First-principles data

Compound	Symmetry	Case	Functional	Remark	Computed VBM–CBM gap [eV]
monoclinic RbCr$_5$S$_8$	C2/m, No. 12	-	revTPSS	-	0.56
monoclinic Ta$_4$MoSe$_{10}$	Cm, No. 8	-	HSE06+D3(BJ)	doubtful	0.21
hexagonal Cu$_3$Ag	P6$_3$/mmc, No. 194	-	HSE06	-	0.00
trigonal Cs$_2$NaFeI$_6$	P-3m1, No. 164	-	LDA	-	0.00
orthorhombic Mg$_2$HgS$_2$Te	Imm2, No. 44	-	HSE06	-	1.79
triclinic CH$_8$N$_4$O$_4$S	P-1, No. 2	at 2 GPa	HSE06+D3(BJ)	-	6.99
TaCo2Al	Fm-3m	+2% biaxial strain in the (110) plane	vdW-DF-cx	-	0.00
rhombohedral ZrNb$_2$WC$_4$	R3m, No. 160	-	HSE06	-	0.00